* Na2MgNpSe4 in P2/m: r2SCAN energy above hull 15 meV/atom
* Ba2IrGa2 in R-3m: r²SCAN+rVV10 mean Bader charge (Ba) 0.79 e, mean Bader charge (Ir) -1.52 e, mean Bader charge (Ga) -0.03 e
* CrRhPt2 in P4/mmm: r2SCAN width of hyperbolic range 0.00 eV
* Zr3Mn2Rh in P4/mmm: r2SCAN Neel temperature 937 K, mean field temperature 1410 K, Curie Weiss temperature 1410 K
* tetragonal tantalum phosphide (001)/triclinic HZO(001) [baddeleyite (001)] stack: r²SCAN+rVV10 (remark: this method failed a lab check: work of separation) work of separation 1.40 J/m²
* NaBaP3O9 in P212121, temperature: 300 K: r2SCAN heat capacity weighted anharmonic linewidth percent of frequency 2.4
* tetragonal germanium dioxide (100)/cubic cuprous oxide (110) stack: r²SCAN+rVV10 interface dipole 1.25 eV
* OsCl4 in Cmmm, recoil-free γ-ray resonance absorption by osmium-189: r²SCAN+rVV10 quadrupole coupling (Os) 3.50 mm/s, field gradient Vzz (Os) 4.91 ×10²¹ V/m², field gradient's asymmetry (Os) 0.42
* PdPt3Al4 in R3: r2SCAN field gradient Vzz (Pt) -1.20 ×10²¹ V/m², field gradient's asymmetry (Pt) 0.72
* Bi3AsSe3 in P21/m, n-type carriers: HSE06+SOC Seebeck coefficient at 900 K (doping 1e+18 per cm³) -47 μV/K
* TaRh2Ir in P4/mmm: r2SCAN field gradient Vzz (Ir) -5.90 ×10²¹ V/m², field gradient's asymmetry (Ir) 0.00, quadrupole coupling size (Ir) 116 MHz, highest NQR line (Ir) 58.2 MHz
* Pt8Cu2Au in C2/m: r2SCAN quadrupole coupling size (Au) 34.3 MHz, highest NQR line (Au) 17.2 MHz
* FeCoPd4 in P4/mmm: r²SCAN+SOC orbital moments (spins along c, Fe) 0.056 μB, orbital moments (spins along a, Fe) 0.051 μB
* MnPd5Au2 in I4/mmm: r²SCAN+SOC orbital moments (spins along c, Mn) 0.013 μB, orbital moments (spins along [110], Mn) 0.019 μB
* TiTa2O6 in P-1: r2SCAN volume 11.4 Å³/atom
* R-Nb2O5 in C2/m, Cr substituting for Nb, at the allowed chemical potentials that minimize its formation energy: r²SCAN with HSE06 band edges formation energy with Fermi level at valence band top (charge +1) 0.47 eV, formation energy with Fermi level at valence band top (charge 0) 1.61 eV, formation energy with Fermi level at valence band top (charge -1) 3.90 eV, formation energy with Fermi level at valence band top (charge -2) 6.51 eV
* chalcopyrite CdSiSb2, H interstitial: DD-RSH-CAM transition level above valence band (+1/-1) 0.33 eV, transition level below conduction band (+1/-1) 0.61 eV
* V3NiIr2Ga2Al in Amm2: r2SCAN quadrupole coupling size (Ir) 37.9 MHz, highest NQR line (Ir) 20.2 MHz
* La2Co2P2N in C2/m: r²SCAN+SOC orbital moments (spins along [−0.85 0 1], La) 0.003 μB, orbital moments (spins along [−0.85 0 1], Co) 0.048 μB, orbital moments (spins along [−0.85 0 1], P) 0.001 μB, orbital moments (spins along [−0.85 0 1], N) -0.001 μB, orbital moments (spins along b, La) 0.007 μB, orbital moments (spins along b, Co) 0.055 μB
* BiAlCrO6 in P42nm: r²SCAN+SOC magnetic anisotropy constant 0.030 MJ/m³, magnetic anisotropy energy 0.018 meV per magnetic atom
* NiIrTe4 in P2/m: r²SCAN+rVV10 field gradient Vzz (Ir) 9.08 ×10²¹ V/m², field gradient's asymmetry (Ir) 0.60
* YMnRu in Imma: r²SCAN+SOC magnetic anisotropy constant 2.54 MJ/m³, magnetic anisotropy energy 0.86 meV per magnetic atom
* YbHCl in P4/nmm: GW (G0W0@r²SCAN) calculated least direct gap 1.55 eV, calculated band gap with spin-orbit coupling 1.19 eV, calculated least direct gap with spin-orbit coupling 1.20 eV
* RbTlFe2I8 in C2/m: r²SCAN+U+rVV10 magnetic moment 0.00 μB/atom